First-principles data

a TaN(001)/a-HfO$_{2}$/TaN(001) stack with 4.8 additional O atoms per nm² was studied in LAK (remark: one small model of the interface), where its Bader electron transfer from oxide to electrode per interface area equals -5.89 per nm². Within LAK, a Pt(111)/a-Al$_{2}$O$_{3}$/Pt(111) stack (remark: one small model of the interface; run without spin) is found to have a Bader electron transfer from oxide to electrode per interface area of 0.89 per nm². a stack of amorphous SiO2 between TiN(001) electrodes with 1.7 more O per nm² was studied in r²SCAN (remark: one small model of the interface), where its Bader electron transfer from oxide to electrode per interface area equals -2.21 per nm². a stack of monoclinic HfO2(010) between TiN(001) electrodes with 3.7 more O per nm² was studied in HSE06 (remark: one small model of the interface), where its Bader electron transfer from oxide to electrode per interface area equals -4.50 per nm². a Mo(110)/a-Al$_{2}$O$_{3}$/Mo(110) stack was studied in HSE06 (remark: one small model of the interface), where its Bader electron transfer from oxide to electrode per interface area equals -2.06 per nm². Within PBEsol, amorphous Al$_{2}$O$_{3}$ between (001)-oriented TiN electrodes (remark: one small model of the interface) is found to have a Bader electron transfer from oxide to electrode per interface area of 0.50 per nm². a stack of orthorhombic Hf0.5Zr0.5O2 between TiN(111) electrodes with 5.6 more O per nm² was studied in HSE06 (remark: one small model of the interface; run without spin), where its Bader electron transfer from oxide to electrode per interface area equals -10.01 per nm². a stack of amorphous HfO2 and amorphous SiO2 between TiN(001) electrodes with 1.7 more O per nm² was studied in LAK (remark: one small model of the interface), where its Bader electron transfer from oxide to electrode per interface area equals -2.37 per nm². Within LAK, amorphous Al$_{2}$O$_{3}$ between (001)-oriented TaN electrodes (remark: one small model of the interface) is found to have a Bader electron transfer from oxide to electrode per interface area of -0.49 per nm². Within PBEsol, amorphous Ta$_{2}$O$_{5}$ between (001)-oriented TiN electrodes (remark: one small model of the interface) is found to have a Bader electron transfer from oxide to electrode per interface area of -1.45 per nm². Within LAK, amorphous ZrO$_{2}$ between (001)-oriented TiN electrodes (remark: one small model of the interface) is found to have a Bader electron transfer from oxide to electrode per interface area of -1.25 per nm². a stack of monoclinic HfO2(001) between TaC(001) electrodes was studied in r²SCAN (remark: one small model of the interface), where its Bader electron transfer from oxide to electrode per interface area equals -1.00 per nm². a Mo(110)/a-SiO$_{2}$/Mo(110) sandwich structure with 1.8 additional oxygen atoms per square nanometre was studied in PBEsol (remark: one small model of the interface), where its Bader electron transfer from oxide to electrode per interface area equals -4.26 per nm².